compound	case	functional	remark	binding energy (positive if bound) relative to interstitial F 4.2 Å into the amorphous Al<sub>2</sub>O<sub>3</sub>, Fermi level at the VBM of amorphous InGaZnO<sub>4</sub> [eV]	binding energy versus interstitial F 4.2 Å into amorphous Al<sub>2</sub>O<sub>3</sub>, positive if bound, E<sub>F</sub> at the center of the a-InGaZnO<sub>4</sub> band gap [eV]	binding energy versus interstitial F 4.2 Å into amorphous Al<sub>2</sub>O<sub>3</sub>, positive if bound, n-type limit with E<sub>F</sub> at the a-InGaZnO<sub>4</sub> CBM [eV]
defect complex of an oxygen vacancy and an added fluorine atom near the a-Al<sub>2</sub>O<sub>3</sub>/a-InGaZnO<sub>4</sub> heterointerface	5.1 Å into the a-Al<sub>2</sub>O<sub>3</sub> from interface 2	DFT-r2SCAN	one site in one model; includes a wider rearrangement of the stack; a lower structure may be missing; not checked against measurements	0.64	0.64	0.64